solution-phase reaction SiF₃(SiF₃) + H₂O₂ → SiF₃(OSiF₃) + H₂O (solvent: water), 1 M in pure H2O, no dissociation, no explicit solvent waters | ωB97M-V/SMD//B3LYP-D4 (remark: checked against only a few measurements) | G(products) − G(reactants) at 25 °C: -582.6 kJ/mol | electronic energy difference ΔE_el (products minus reactants): -598.9 kJ/mol
transformation of Hf(OH)₃(OHfF₂(OH)) into HfF₂(OH)₂ and Hf(OH)₄ by reaction with H₂O under aqueous conditions, 1 M in pure H2O, no dissociation, no explicit solvent waters | ωB97M-V/SMD//B3LYP-D4 (remark: checked against only a few measurements) | G(products) − G(reactants) at 25 °C: 4.8 kJ/mol | electronic energy difference ΔE_el (products minus reactants): 40.9 kJ/mol
solution-phase reaction H₂O₂ + Ti(OH)₃(NHTiF₃) → TiF₃(OOH) + Ti(OH)₃(NH₂) (solvent: water), 1 M in pure H2O, no dissociation, no explicit solvent waters | PBE0-D3(BJ)/SMD//B3LYP-D4 (remark: checked against only a few measurements) | G(products) − G(reactants) at 25 °C: -79.0 kJ/mol
transformation of ZrF₃(OSi(OH)₃) into Si(OH)₄ and ZrF₃(OH) by reaction with H₂O under aqueous conditions, 1 M in pure H2O, no dissociation, no explicit solvent waters | PBE0-D3(BJ)/SMD//B3LYP-D4 (remark: checked against only a few measurements) | G(products) − G(reactants) at 25 °C: 3.8 kJ/mol
the aqueous reaction Br2 + SiH(OSiH3)3 → HBr + SiBr(OSiH3)3, undissociated molecules at 1 mol/L in pure water, no explicit solvent | DLPNO-CCSD(T)/CBS//B3LYP-D4 plus ωB97M-V/SMD solvation (remark: checked against only a few measurements) | G(products) − G(reactants) at 25 °C: -193.7 kJ/mol
solution-phase reaction CH₃C(O)OOH + GeF₂(OH)(SiH₃) → CH₃COOH + GeF₂(OH)(OSiH₃) (solvent: water), 1 M in pure H2O, no dissociation, no explicit solvent waters | LC-ωPBE-D3(BJ)/SMD//B3LYP-D4 (remark: checked against only a few measurements) | G(products) − G(reactants) at 25 °C: -418.0 kJ/mol
the aqueous reaction H2O2 + Cd(OH)(SeH)(H2O)2 → H2O + Cd(OH)(OSeH)(H2O)2, undissociated molecules at 1 mol/L in pure water, no explicit solvent | ωB97M-V/C-PCM//B3LYP-D4 (remark: checked against only a few measurements) | G(products) − G(reactants) at 25 °C: -110.9 kJ/mol
the aqueous reaction H2O2 + Zn(OH)(SeH)(H2O)2 → H2O + Zn(OH)(OSeH)(H2O)2, undissociated molecules at 1 mol/L in pure water, no explicit solvent | LC-ωPBE-D3(BJ)/SMD//B3LYP-D4 (remark: checked against only a few measurements) | G(products) − G(reactants) at 25 °C: -150.1 kJ/mol
aqueous reaction CH3C(O)OOH + H16GeOSi9 (SMILES [OH][Ge]12[SiH2][SiH]3[SiH2][SiH]([SiH2][SiH]([SiH2]3)[SiH2]1)[SiH2]2) → CH3COOH + H16GeO2Si9 (SMILES [OH][Ge]12[O][SiH2][SiH]3[SiH2][SiH]([SiH2][SiH]([SiH2]3)[SiH2]1)[SiH2]2), 1 M in pure H2O, no dissociation, no explicit solvent waters | ωB97M-V/SMD//B3LYP-D4 (remark: checked against only a few measurements) | G(products) − G(reactants) at 25 °C: -425.6 kJ/mol | electronic energy difference ΔE_el (products minus reactants): -431.5 kJ/mol
the aqueous reaction H2O + SiH2(OH)2 → SiH(OH)3 + H2, undissociated molecules at 1 mol/L in pure water, no explicit solvent | r2SCAN-D4/SMD//B3LYP-D4 (remark: checked against only a few measurements) | G(products) − G(reactants) at 25 °C: -97.1 kJ/mol
transformation of Ti(OH)₃(OTiF₂(OH)) into TiF₂(OH)₂ and Ti(OH)₄ by reaction with H₂O under aqueous conditions, 1 M in pure H2O, no dissociation, no explicit solvent waters | PBE0-D3(BJ)/SMD//B3LYP-D4 (remark: checked against only a few measurements) | G(products) − G(reactants) at 25 °C: 14.0 kJ/mol